tetragonal SnZnO2 in P4mm was studied in LDA (remark: doubtful), where its harmonic mean of the directional hole effective masses equals 1.080 mₑ. HfPtTe4 in P2/m (at 4 GPa) was studied in optB88-vdW, where its electronic density of states near the Fermi level (within about 0.2 eV) equals 0.397 states/eV per atom. orthorhombic Zr3Ta3Mo2Si4 in Amm2 ([100], [001] shear strain component = +3.6%) was studied in r2SCAN, where its calculated electronic band gap equals 0.0 eV. Within PBE, rhombohedral Au4SnIn in R3 (under 8 GPa pressure) is found to have a mean atomic volume of 19 Å^3/atom. Within PBE, orthorhombic MgFeF4 in Cmmm is found to have a maximum site-projected spin moment of 3.682 μB. Within PBE, Pt2Al3 in P-3m1 is found to have an out-of-plane (c-axis) ρλ product of 27.85 10⁻¹⁶ Ω m². Within SevenNet-0+D3(BJ) (machine-learned potential), ZnHgI4 in P-4m2 (-2.4% uniaxial strain along [100]) is found to have a mean atomic volume of 37 Å^3/atom. Within PBEsol, monoclinic CoNiAl2 in P2/m is found to have an electronic density of states near the Fermi level (within about 0.2 eV) of 0.721 states/eV per atom, a Fermi velocity averaged over the Fermi surface of 3.354 10⁵ m/s, an electron spin polarization in an energy window around E_F of -30.95 % and a maximum site-projected spin moment of 0.583 μB. orthorhombic WMoO6 in Imma (+3.6% uniaxial strain parallel to [001]) was studied in LDA, where its a-axis length equals 7.412 Å, its b-axis length equals 7.413 Å, its c equals 8.099 Å, its mass density equals 5.609 g/cc, its mean distance to the closest neighbouring atom equals 1.805 Å and its shortest center-to-vertex distance in the W coordination polyhedron equals 1.740 Å. Within MACE-MPA-0 (machine-learned potential), hexagonal BaZrSi3O9 in P-6c2 is found to have a mean atomic volume of 15 Å^3/atom. Within PBEsol, orthorhombic La2AuCuSe4 in Pma2 ((001) biaxial strain, ε = -3.6%) is found to have an a-axis length of 7.418 Å, a b-axis length of 7.316 Å, a c of 6.692 Å, a mass density of 7.812 g/cc, a mean distance to the closest neighbouring atom of 2.597 Å and a shortest center-to-vertex distance in the Se coordination polyhedron of 2.395 Å. CuAu-type InGaAs2 (+1.5% biaxial (001) strain at constant perpendicular cell length) was studied in PET-MAD-S 1.6 (machine-learned potential) (remark: without LO-TO splitting), where its highest optical phonon frequency at Γ equals 232 cm⁻¹. Within HSE06, a sheet of In6TeSSe4 (remark: doubtful) is found to have a CBM depth below vacuum of 3.9 eV. cubic TiSiO4 in F-43m ((001) biaxial strain, ε = +1.5%) was studied in PBEsol, where its mean atomic volume equals 21 Å^3/atom. Within HSEsol, trigonal SiGe in P3m1 is found to have a calculated direct band gap of 1.181 eV. orthorhombic GeS ((100) biaxial strain, ε = +1.2%) was studied in LDA, where its minimum optical phonon frequency ω_min at the Γ point (imaginary modes negative) equals 51.40 cm⁻¹. orthorhombic W2IrPt in Pmm2 was studied in PBE, where its heat of formation equals -0.3 eV atom⁻¹. HfTi2VSi8 in Pm was studied in SCAN, where its electronic density of states near the Fermi level (within about 0.4 eV) equals 0.371 states/eV per atom. A freestanding sheet of Bi2SeTe2 (uniaxially strained in-plane by +2%, normal to a shortest lattice vector) was studied in HSE06@PBE (remark: doubtful), where its CBM depth below vacuum equals 4.8 eV. orthorhombic VMo3Ge4Si4 in Imm2 was studied in PBEsol (remark: doubtful: it includes the strain energy of another functional's geometry), where its heat of formation equals -0.4 eV atom⁻¹. Within LDA, trigonal Hf2S3Se in P3m1 is found to have an effective mass of electrons of 0.54 mₑ. cubic YAuAl in F-43m was studied in MACE-MPA-0 (machine-learned potential), where its G_VRH equals 20.82 GPa, its Young's modulus E in the Hill approximation equals 56.35 GPa, its elastic constant C11 equals 96.62 GPa, its elastic constant C12 equals 47.80 GPa, its elastic constant C44 equals 18.71 GPa and its Hill-averaged Poisson ratio equals 0.353. monoclinic Y2Sc2AlN5 in C2/m was studied in PBE, where its calculated electronic band gap equals 0.3 eV. rhombohedral InGaScAlO6 in R3 was studied in PBEsol, where its mean atomic volume equals 11 Å^3/atom.